According to r²SCAN+rVV10, Ta2PdSe2S4 [C2/m, monoclinic] (at 300 K) has a κ-weighted median phonon group velocity for transport along the most conductive direction of 2.8 km s⁻¹ and a median relaxation time τ of the heat carriers in the direction of maximum thermal conductivity of 31 ps. At the r²SCAN level, Mg2OSe [Pmmn, orthorhombic] (at 600 K) shows a κ-weighted median phonon group velocity for transport along the most conductive direction of 3.1 km s⁻¹ and a median relaxation time τ of the heat carriers in the direction of maximum thermal conductivity of 1.4 ps.